First-principles data

r2SCAN ΔSCF predicts that a complex of Zr replacing Hf and Nb replacing Hf in monoclinic HfO2 (#14) (charge +1, atom: Nb with 7 O at 1.92 to 2.25 Å, part of the defect) (remark: such values missed their lab check, which had only other elements) has a Nb 3d binding energy minus that of niobium substituting for hafnium in charge state +1 of -0.01 eV, a Nb 3d initial-state CLS vs. Nb_Hf (q = +1) of -0.01 eV and a final-state component of the Nb 3d CLS (vs. Nb_Hf with q = +1) of 0.00 eV.